{"compound": "TaNbSb2", "space_group": "Imm2", "method": "PET-MAD-S 1.6+D3(BJ) (machine-learned potential)", "lowest optical phonon at the zone centre (negative if imaginary) [cm⁻¹]": 103.8}
{"compound": "Zr3GeO8", "space_group": "Pmmm", "system": "+2% uniaxial strain along [010]", "method": "r²SCAN", "computed smallest direct gap [eV]": 1.857}
{"compound": "GeBi2Sb2Te7", "space_group": "P3m1, #156", "method": "HSE06@PBE", "remark": "doubtful: the step to a band edge, which was taken from another method's bands, may not hold here", "computed band gap [eV]": 0.45}
{"compound": "Pt2GeSi", "space_group": "Pmc2_1, #26", "system": "-3% biaxial strain in the (001) plane", "method": "GGA-PBE", "volume [Å³ per atom]": 15.8}
{"compound": "TaO2F", "space_group": "P42/mmc", "system": "at 6 GPa", "method": "GGA-PBE", "volume [Å³ per atom]": 14.9}
{"compound": "LaZn", "space_group": "Pm-3m, #221", "method": "r²SCAN", "bulk modulus [GPa]": 49}
{"compound": "HfZrTa3NbC6", "space_group": "Cm, #8", "system": "+2.25% uniaxial strain along [001], other dimensions held", "method": "GGA-PBEsol", "density of states within about 0.4 eV of the Fermi level [states/eV per atom]": 0.306, "energy relative to the unstrained cell [meV/atom]": 9.644, "uniaxial stress, positive in tension [GPa]": 12.10}
{"compound": "Al2PSb", "space_group": "R-3m", "method": "GGA-PBEsol", "lattice constant a [Å]": 3.669, "lattice constant c [Å]": 19.85, "density [g/cm³]": 4.449, "mean distance to the nearest neighbour [Å]": 2.611}
{"compound": "cubic SrVO3", "space_group": "Pm-3m, #221", "system": "spins alternating (111) planes", "method": "HSE", "remark": "doubtful", "net magnetic moment [μB per atom]": 0.00}
{"compound": "K2SbNbO6", "space_group": "Pmm2, #25", "method": "GGA-PBEsol", "remark": "doubtful", "hole mass (harmonic mean over directions) [m_e]": 1.198}
{"compound": "YAlGa2N4", "space_group": "I-4, #82", "system": "+1.6% uniaxial strain along [001]", "method": "GGA-PBEsol", "volume [Å³ per atom]": 12.6}
{"compound": "SnGeO2", "space_group": "P4/nmm", "system": "+1.5% biaxial strain in the (001) plane", "method": "DFT-LDA", "energy relative to the unstrained cell [meV/atom]": 4.425, "mean in-plane stress, positive in tension [GPa]": 3.267}